Computed values

Zn on Al's site next to Zr on Al's site in α-Al2O3 (R-3c) (charge -1, spin 1/2, about C1 symmetry, nucleus: Al with 6 O at 1.81 to 2.00 Å, 3.29 Å from the atom with the most spin) was studied in HSE, where its ²⁷Al nuclear quadrupole coupling constant (NQCC) equals -4.19 MHz, its EFG asymmetry parameter η equals 0.71, its spin-up minus spin-down electron count in the atom's Voronoi cell equals 0.005 electrons, its atomic s spin population ρs (PAW sphere) equals 0.002 electrons, its Np↑ − Np↓ in the atom's PAW sphere equals 0.001 electrons and its d-projected spin magnetization within the atom's PAW sphere equals 0.001 electrons.